Computed values

r2SCAN+U run on Y₃CrO₆ (R3̄) finished: energy above hull = 30 meV/atom, density = 5.12 g/cm³
r2SCAN+U+rVV10 run on Cs₃W₂Cl₉ (P6₃/mmc) finished: bulk over shear modulus = 1.75, longitudinal sound speed = 2.54 km/s, transverse sound speed = 1.44 km/s, mean sound speed = 1.61 km/s, Debye temperature = 156 K, minimum lattice thermal conductivity = 0.32 W/(m K)
r²SCAN run on Zr₆O₂N (Pnnm) finished: unscreened plasma energy of free electrons = 2.55 eV, least unscreened plasma energy over polarisations = 2.17 eV, lowest plasmon = 16.35 eV, sunlight absorbed by an opaque piece = 50 %, daylight through a 10 nm film = 27 %, width of hyperbolic range = 0.00 eV
r²SCAN run on Pd₈Pt₂Ag (C2/m) (remark: metallic, and in good metals electrons carry most of the heat) finished: bulk over shear modulus = 3.39, longitudinal sound speed = 4.41 km/s, transverse sound speed = 2.03 km/s, mean sound speed = 2.28 km/s, Debye temperature = 275 K, minimum lattice thermal conductivity = 0.77 W/(m K)
r2SCAN+U run on HfVSi₂O₇ (C2) finished: net magnetic moment = 0.00 μB per atom
r2SCAN+rVV10 run on Ba₄NTe (C2/c) finished: mean Bader charge (Ba) = 0.84 e, mean Bader charge (N) = -1.84 e, mean Bader charge (Te) = -1.51 e
r²SCAN run on anti-ThCr2Si2-type Ho₂BiO₂ finished: formation energy = -3.00 eV per atom
r2SCAN+U run on Rb₄U₃PuO₁₂ (C2/m) finished: net magnetic moment = 0.00 μB per atom
r²SCAN run on CaMg2In5 (I4/mmm) finished: nearest neighbours (Mg–In) = 3.11 Å, nearest neighbours (Ca–In) = 3.28 Å
r2SCAN+U shifted to the HSE06 gap run on PuVF₆ (P1̄) finished: refractive index at long wavelengths = 1.62, electronic permittivity = 2.64, refractive index at 589 nm = 1.66, birefringence at long wavelengths = 0.117, birefringence at 589 nm = 0.164, onset of direct absorption at 1 per μm = 2.75 eV
r2SCAN+U run on Tl2HgNpCl8 (P2/m) finished: sizes of spin moments (with spin-orbit coupling, Np) = 2.74 μB, net spin moment (with spin-orbit coupling) = 2.87 μB per formula unit
r²SCAN run on Pd2Au6Bi (C2/m) finished: interband ε2 (0.5 eV) = 107, interband ε2 (0.75 eV) = 83, interband ε2 (1 eV) = 45, interband ε2 (1.25 eV) = 28, interband ε2 (1.5 eV) = 21, interband ε2 (2 eV) = 15
r2SCAN+rVV10 run on C7H13ClOPdS (P-1) finished: bulk modulus = 14 GPa
r2SCAN+rVV10 run on Cs₂SrCdSb₂ (Pmc2₁) finished: electrons per atom (filled shells, Sb 5p) = 4.8, band centre from the valence band top (filled shells, Sb 5p) = -1.26 eV
r²SCAN run on Y8PtZn2 (C2/m) finished: states at the Fermi level per eV per atom of its element (Y 4d) = 0.81, states at the Fermi level per eV per atom of its element (Pt 5d) = 0.30, states at the Fermi level per eV per atom of its element (Zn 3d) = 0.018
r2SCAN+rVV10 run on CsLiTiBr₆ (P312) finished: nearest neighbours (Ti–Br) = 2.51 Å, nearest neighbours (Li–Br) = 2.68 Å, nearest neighbours (Cs–Br) = 3.56 Å